First-principles data

| compound | space group | system | functional | site-averaged isomer shift δ$_{IS}$ (CaSnO$_{3}$ or SnO$_{2}$ reference) [mm/s] |
|---|---|---|---|---|
| orthorhombic Sr$_{2}$Ag$_{3}$Sn$_{5}$ | Ibam, orthorhombic | Mössbauer signal from 119Sn nuclei | r²SCAN | 2.14 |
| rhombohedral AgIn$_{3}$Sn$_{2}$Se$_{8}$ | R3m, rhombohedral | Mössbauer signal from 119Sn nuclei | r²SCAN+rVV10 | 2.61 |
| orthorhombic In$_{6}$GaSn$_{5}$ | Immm, orthorhombic | Mössbauer signal from 119Sn nuclei | r²SCAN | 2.65 |
| Sc2Zn3Sn3 | Pmmm | 119Sn Mössbauer spectrum | r²SCAN | 2.07 |
| rhombohedral ZnSn$_{2}$Bi | R3m, rhombohedral | Mössbauer signal from 119Sn nuclei | r²SCAN+rVV10 | 2.61 |
| monoclinic Au$_{2}$Sn$_{3}$ | C2/m, monoclinic | Mössbauer signal from 119Sn nuclei | r²SCAN | 2.51 |
| tetragonal InSnSe | I4/mmm, tetragonal | Mössbauer signal from 119Sn nuclei | r²SCAN+rVV10 | 2.43 |
| tetragonal Ba$_{2}$InGa$_{4}$Sn$_{3}$ | P$\bar{4}$m2, tetragonal | Mössbauer signal from 119Sn nuclei | r²SCAN | 2.08 |